Q: What does DFT (PBEsol) give for tetragonal ordered In$_{2}$Sn$_{0.5}$Ge$_{0.5}$S (space group I-4)?
A: The atomic volume is 29.0 Å³/atom.

Task: estimate the HISS+SOC result for tetragonal CaRh$_{2}$GaSi (space group I4mm) (under 15 GPa pressure).
Answer: N(E) within ~0.2 eV of E$_{F}$ 0.280 states/eV per atom

Task: estimate the DFT (PBEsol) result for cubic Sr$_{2}$H$_{3}$F (space group Pn-3m).
Answer: compression modulus 46 GPa

Q: What does rev-vdW-DF2 give for cubic LiAg$_{3}$ (space group Pm-3m)?
A: The formation energy is -0.13 eV/atom.

Q: What does DFT (PBEsol) give for BaCaBi2O4I2 (space group Amm2)?
A: The ε(0) is 15.5.

Task: estimate the rVV10 result for monoclinic SnPtS$_{2}$Se$_{2}$ (space group C2/m) (uniaxial [001] strain of -0.8%).
Answer: atomic volume 23.8 Å³/atom

Task: estimate the r2SCAN meta-GGA result for cubic InYAuAg (space group F-43m).
Answer: compression modulus 94 GPa

Q: What does HSE06 hybrid DFT give for orthorhombic ordered In$_{0.75}$Ga$_{0.25}$Sb$_{0.25}$As$_{0.75}$ (space group Amm2) (biaxially strained by +1.2% in the (100) plane)?
A: The calculated E$_{g}$^dir is 0.233 eV, the strain energy is 3.707 meV per atom and the half-trace of the in-plane stress tensor (compression negative) is 1.769 GPa.

Task: estimate the r2SCAN meta-GGA result for hexagonal RuNiP (space group P-62m).
Answer: atomic volume 11.6 Å³/atom

Task: estimate the HSE06 hybrid DFT result for triclinic ordered Ga$_{2}$Te$_{1.5}$Se$_{1.5}$ (space group P1).
Answer: Te–neighbour distance averaged over the 2 closest atoms 2.654 Å

Q: What does r2SCAN meta-GGA give for InBiOTe (space group Cmme) (at 1.5 GPa)?
A: The a is 5.733 Å, the lattice parameter b is 5.695 Å, the c-axis lattice parameter is 11.71 Å, the mass density is 8.118 g/cm^3, the avg. NN distance r$_{NN}$ is 2.676 Å and the mean distance between the indium site and the 6 closest atoms is 2.956 Å.

Task: estimate the DFT (PBEsol) result for Mg2Cd4SeSTe4 (space group No. 5).
Answer: atomic volume 27.6 Å³/atom

Q: What does r2SCAN meta-GGA give for LuCuSi (space group P63mc) (+1% biaxial strain in the (0001) plane)?
A: The calculated E$_{g}$ is 0.00 eV.

Task: estimate the r2SCAN meta-GGA result for HfSi (space group Cmcm).
Answer: bulk resistivity at room temperature 12.0 uOhm cm

Q: What does MACE-MPA-0 (machine-learned potential) give for rhombohedral CaIrCuZn (space group R3m) (remark: without LO-TO splitting)?
A: The top zone-centre optical mode is 223 cm-1.

Q: What does WC give for orthorhombic Ba$_{2}$SrF$_{6}$ (space group Immm)?
A: The formation energy is -4.05 eV/atom.

Q: What does DFT (PBEsol) give for tetragonal HfPt$_{5}$Al$_{4}$ (space group P4/mmm)?
A: The N(E) within ~0.2 eV of E$_{F}$ is 0.427 states/eV per atom.

Task: estimate the WC result for ZnScInSSe3 (space group P1).
Answer: formation energy -0.89 eV/atom

Task: estimate the WC result for Li3Zn (space group I4/mmm).
Answer: N(E) within ~0.2 eV of E$_{F}$ 0.397 states/eV per atom and avg. Fermi velocity v$_{F}$ 8.222 10⁵ m/s

Q: What does PET-OMat-S (machine-learned potential) give for orthorhombic NbRu$_{3}$Al$_{2}$ (space group Cmmm) (remark: without LO-TO splitting)?
A: The top zone-centre optical mode is 329 cm-1.

Q: What does PBEsol+D3(BJ) give for tetragonal Li$_{2}$AgSbS$_{4}$ (space group I-42m) (lattice fixed to that of Li$_{2}$AgAsS$_{4}$)?
A: The calculated E$_{g}$ is 1.56 eV.

Task: estimate the DFT (PBEsol) result for Cs2SnHgI6 (space group R-3) (remark: doubtful; without LO-TO splitting).
Answer: top zone-centre optical mode 115 cm-1

Task: estimate the HSE06 hybrid DFT result for HfMoC2 (space group P63/mmc).
Answer: N(E) within ~0.2 eV of E$_{F}$ 0.022 states/eV per atom

Task: estimate the r2SCAN meta-GGA result for tetragonal BaGa$_{3}$Si (space group I4mm).
Answer: atomic volume 21.9 Å³/atom

Q: What does DFT (PBEsol) give for orthorhombic Lu$_{2}$Rh$_{2}$Sb (space group Immm)?
A: The aggregate compressional wave velocity V$_{P}$ is 3.991 km s⁻¹, the v$_{t}$ (polycrystal) is 1.864 km s⁻¹ and the elastic-constant Debye temperature T$_{D}$ is 231.3 K.

Task: estimate the vdW-DF result for monoclinic ScAsO$_{4}$ (space group P2/c).
Answer: electron band mass 0.82 m₀

Task: estimate the MN15 result for In4GaAlAs6 (space group P3m1).
Answer: calculated E$_{g}$ 1.82 eV

Task: estimate the r2SCAN meta-GGA result for hexagonal Mg$_{3}$CuGa$_{2}$Al$_{3}$ (space group P-62m).
Answer: basal-plane resistivity due to electron-phonon scattering at 300 K 10.19 uOhm cm, phonon-limited resistivity along the c axis at 300 K 7.126 uOhm cm, electron-phonon coupling constant λ 0.310 and electronic mean free path ℓ at 300 K 15.33 nm

Task: estimate the HSE06 hybrid DFT result for rhombohedral Pd$_{3}$Te$_{2}$ (space group R32).
Answer: calculated E$_{g}$ 0.00 eV

Task: estimate the DFT (PBEsol) result for monoclinic Nb$_{3}$Ge$_{5}$As (space group C2).
Answer: compression modulus 156 GPa

Task: estimate the DFT (PBEsol) result for orthorhombic HfPb$_{2}$GeO$_{8}$ (space group Imm2).
Answer: formation energy -1.68 eV/atom

Q: What does HSE06 hybrid DFT give for 1T-NiTe2 (space group P-3m1)?
A: The N(E) within ~0.2 eV of E$_{F}$ is 0.394 states/eV per atom and the avg. Fermi velocity v$_{F}$ is 6.167 10⁵ m/s.